When tetrakis(dimethylamido)hafnium adsorbed on a full inhibitor layer of (diethylamino)trimethylsilane (bound by SiMe3(NEt2) + H* → SiC3H9* + C4H11N; 2.5 per nm²) on non-crystalline HfO2 with 6.7 surface OH groups per square nanometer (1.19 nm² surface unit cell) is calculated with transition-state theory on rev-vdW-DF2//r2SCAN+rVV10 (remark: not checked against measurements; one patch of a glass that a learned potential made; with estimated vibrations), the log10 of the molecular desorption rate constant in s⁻¹ at 150 °C is 11.8. We ran HSE06 on interstitial nitrogen (N_i) diffusion in 3C-silicon carbide in F-43m (path: the lowest for long-range travel, charge 0) (remark: not checked against measurements) and found that its E_mig is 2.12 eV. When In on Ge's site in zinc-blende GeSi in F-43m is calculated with HSE06 (remark: may be too deep; not checked against measurements), the (0/-) thermodynamic transition level above the valence band edge is 0.19 eV and the (0/-) thermodynamic transition level below the conduction band edge is 0.90 eV. When the reaction Zn(NH3)2* + 2 F* → Zn vacancy + ZnF2(NH3)2(g) at a top Zn atom (originally bonded to 5 F) on (110) ZnF2 (surface unit cell of 1.65 nm²) is calculated with rev-vdW-DF2//r2SCAN+rVV10 (remark: not checked against measurements; a state may be metastable), the energy cost of releasing the etch product from the surface into the gas phase is 3.41 eV. We ran ωB97M-V//ωB97X-D3(BJ) on the gas-phase dissociative ionization e⁻ + AgCl(PMe3) → AgCl + PMe3⁺ + 2 e⁻ (remark: not checked against measurements) and found that its thermodynamic threshold energy at 0 K is 9.55 eV. When an In atom (bonded to 6 O; 2.71 Å from the defect) at an O vacancy holding two H (charge +2; as one H on metal and a hydroxyl; the missing O was bonded to 1 In, 1 Ga and 1 Zn; nearest metals Ga at 1.8 Å, In at 2.1 Å, Zn at 2.6 Å, Ga at 3.1 Å and Zn at 3.8 Å) in low-density amorphous InGaZnO4 (4.75 g/cm³) is calculated with r2SCAN (remark: such values missed their lab check, which had only other elements; a learned potential made the glass), the nuclear quadrupole interaction constant C_Q(¹¹⁵In) is -230 MHz and the asymmetry parameter of the nuclear quadrupole interaction is 0.22. We ran HSE06-D3(BJ)//r2SCAN+rVV10 with a ωB97M-V cluster correction on the etch step (*O)3Si(NH2) + HF(g) + H2O(g) → (*O)3SiF + H2O(g) + NH3(g) (HF replacing NH2, with H2O as the proton's relay) on low-cristobalite SiO2(101) carrying 4.9 single silanol (≡Si–OH) sites per nm² (1.63 nm² supercell) (remark: not checked against measurements) and found that its co-adsorption energy of the two reactant molecules (negative if bound) is -1.22 eV, its E_rxn (non-interacting products minus non-interacting reactants) is -0.58 eV, its E(adsorbed products) − E(separated reactants) is -1.77 eV and its product desorption energy (total for both gas molecules) is 1.19 eV. We ran PBEsol on interstitial Pt in bixbyite In2O3 in Ia-3 (in the lowest form on its migration path) (remark: depends on the cell's size; not checked against measurements) and found that its lowest diagonal component of the elastic dipole tensor in its principal axes, for charge state +2 and a Fermi level at the valence band edge (positive if it swells the crystal) is 7.4 eV, its intermediate principal component of the defect elastic dipole in charge state +2, Fermi energy at the valence-band maximum, positive for a defect that expands the host is 12.2 eV and its highest principal component of the elastic dipole tensor, P_max (charge state +2, Fermi level at the valence band maximum, positive for expansion of the host) is 28.2 eV. We ran DD-RSH-CAM on interstitial B in diamond-cubic Ge in Fd-3m (remark: an unsure finite-size correction; a lower state may be missing; the guest may have taken a host atom's site; spin-orbit coupling matters here, and is left out; this method missed its lab check) and found that its (+/-) thermodynamic transition level above the valence band edge is 0.51 eV and its (+/-) thermodynamic transition level below the conduction band edge is 0.20 eV. When the reaction Ti(N(CH3)2)2Cl2(g) + 5/4 Al(CH3)3(g) → TiAl(s) + 1/4 Al(CH3)Cl2(g) + 2 CH3NCH2(g) + 3/2 CH3Cl(g) + 2 CH4(g) is calculated with optB88-vdW//rev-vdW-DF2 (remark: this method missed its lab check, putting depositions too far uphill), the reaction energy (electronic) is 4.04 eV, the ΔrG at 200 °C, pi = 1 bar for every gas is 1.97 eV, the ΔrG at 300 °C, pi = 1 bar for every gas is 1.57 eV and the ΔrG at 400 °C, pi = 1 bar for every gas is 1.19 eV. We ran ωB97M-V//ωB97X-D3(BJ) on the gas-phase dissociation BOCl⁻ → BCl⁻ + O (remark: not checked against measurements) and found that its dissociation energy D_0 is 8.43 eV. We ran r2SCAN-D4//ωB97X-D3(BJ) on dissociative electron capture by gaseous CoBr(CO) to give Co(CO) + Br⁻ (remark: not checked against measurements) and found that its thermodynamic threshold energy at 0 K is 0.81 eV. We ran r2SCAN on an O atom (bonded to 2 Ga and 2 Zn at 1.87 to 2.08 Å) in amorphous In-Ga-Zn oxide (In:Ga:Zn = 1:1:4) (defect-free, quenched sample 2) (remark: such values missed their lab check; a learned potential made the glass) and found that its ¹⁷O quadrupole coupling C_Q (eQV_zz/h) is -2.32 MHz and its asymmetry parameter of the nuclear quadrupole interaction is 0.71. When monoclinic P21/c HfO2 doped with 6.25% Ce on the cation sites (Hf30Ce2O64 SQS supercell, one configuration, matched to the polar phase's (001) plane at +2% biaxial strain, own lowest-energy orientation) is calculated with r2SCAN+rVV10 (remark: not checked against measurements), the short lattice constant of the pseudocubic cell is 5.144 Å, the middle pseudocubic lattice parameter is 5.147 Å and the long-axis lattice parameter of the pseudocubic cell is 5.357 Å. We ran r2SCAN+rVV10 on a C atom (in C4H9O; bonded to 3 H and C) of reacted butanal (turned into C4H9O (with H from the slab, on Si)) on (2×1)-reconstructed Si(100) surface with each dimer atom capped by one H (surface coverage 0.85 nm⁻²) (remark: other products may be lower) and found that its r(C-H) is 1.09 Å, its C-C bond distance is 1.52 Å and its height h above the top non-H atom of the adsorbate-free slab is 3.8 Å. We ran ωB97M-V//ωB97X-D3(BJ) on the gas-phase dissociation Mn(MeCp)(CO)⁺ → Mn(CO)⁺ + MeCp (remark: not checked against measurements) and found that its dissociation energy D_0 is 3.85 eV. When *N2H4 + *F → *NH2NH + *HF on Mo(111) is calculated with rev-vdW-DF2 (remark: this method missed its lab check; a lower minimum lies just before the saddle), the barrier height from the separately adsorbed reactants is 0.56 eV. We ran r2SCAN on an O atom (bonded to 2 In and 1 Zn; 3.86 Å from the defect) at an O vacancy holding one H (charge +1; as H on metal; the missing O was bonded to 1 In, 1 Ga and 2 Zn; nearest metals Zn at 1.6 Å, In at 2.0 Å, Ga at 2.5 Å, Zn at 3.1 Å and Zn at 3.3 Å) in a-InGaZnO (In:Ga:Zn = 1:1:2) (remark: not checked against measurements; a learned potential made the glass; includes a lasting rearrangement of the glass; without the cell's charged background, about 0.2 eV higher per unit of positive charge; with the core hole its sign may differ) and found that its O 1s binding energy shift in the initial-state approximation, relative to the O mean in the pristine film is -0.17 eV and its ΔEB(O 1s, initial state) with respect to the same site in the defect-free cell is -0.23 eV. When GaEt3 adsorbed on bare Ru(0001) (adsorbed as the whole molecule, 0.99 per square nanometre) is calculated with r2SCAN+rVV10 (remark: this method missed its lab check; at best metastable, as a reacted form is lower in r2SCAN+rVV10), the E_ads (negative for stable adsorption) is -2.33 eV. We ran CCSD(T)//ωB97X-D3(BJ) on gaseous SeS2 (name: selenium disulfide) (remark: not checked against measurements) and found that its adiabatic ionization energy (rearranged cation) is 8.69 eV, its EA_v is 2.46 eV and its negative-ion vertical detachment energy is 2.66 eV. When the titanium trialuminide(102) surface in I4/mmm (axes: 3.8 × 3.8 × 8.6 Å) is calculated with RPBE//rev-vdW-DF2 (remark: not checked against measurements), the vacuum work function is 3.9 eV. When the isolated neutral Sc–Tl diatomic system (lowest electronic state found, head-on collision, vs. center-of-mass energy) is calculated with scalar-relativistic Hartree-Fock (remark: not checked against measurements), the distance of closest approach at 300 eV is 0.889 Å, the distance of closest approach at 1000 eV is 0.647 Å and the distance of closest approach at 3000 eV is 0.4574 Å. We ran optB88-vdW//rev-vdW-DF2 on the CH2CHCH2/CoSi(100) adsorption system (Co/Si-terminated, 8.5 SiCl/nm² preadsorbed) (1.17 nm² surface supercell) (remark: the same calculation in rev-vdW-DF2 missed its lab check on clean surfaces; the program warned about an electronic state; an adsorbed state may be short-lived; the search may have missed a lower arrangement of the layer; it binds differently on the clean surface) and found that its coverage-induced change in adsorption energy from the clean surface (positive if weaker) is 2.09 eV. We ran LC-ωPBE-D3(BJ)/SMD//B3LYP-D4 with no outer waters on the aqueous conversion of [In(CH2N5)(CH3N5)(OH)(H2O)3]⁺ (octahedral, singlet, ligand bound by 2 ring N, protonated at ring N) to [In(CH3N5)2(OH)2(H2O)2]⁺ (octahedral, singlet, ligand bound by 2 ring N, protonated at ring N ×2) (balanced by liquid water; ligand, in any protonation state: 5-aminotetrazolate) (remark: not checked against measurements) and found that its ΔG⦵ at 25 °C is -5.7 kJ/mol.